Computed values

## Pt3Ag2 in No. 166
PBEsol results
K_0: 214 GPa

## Hf7C2N5 in No. 139
PET-OMat-S (machine-learned potential) results
K_0: 251 GPa

## TiV3Ru8Ni4 in No. 139
PET-OMat-S (machine-learned potential) results
K_0: 240 GPa

## Cu4Al3 in R3
HSE06 results
K_0: 116 GPa

## KLaZr2O6 in C2/m
MACE-MPA-0+D3(BJ) (machine-learned potential) results
K_0: 75 GPa

## V2AgO6 in No. 2
SevenNet-0 (machine-learned potential) results
K_0: 26 GPa

## Co6Zn2CdSi3 in No. 65
HSE06 results
K_0: 189 GPa

## H4Hg2N2BrCl in Pmm2
LDA results
K_0: 49 GPa